Calculated properties

Compound  Case  Functional  Remark  Harmonic vibrational wavenumber ν̃ [cm⁻¹]
alpha-cristobalite SiO₂ (101) surface carrying 4.9 × 10¹⁴ single silanols/cm²  band of the bend of OH bonded to Hf and Si (one mode per cell) at the reacting site before the step O-HfBr3* + NH3 → O-HfBr2(NH2)* + HBr (earlier: HfBr4 binds at O-H and loses Br as HBr), lateral cell size 1.6 nm²  HSE06-D3(BJ)  such values missed their lab check in r2SCAN+rVV10  1132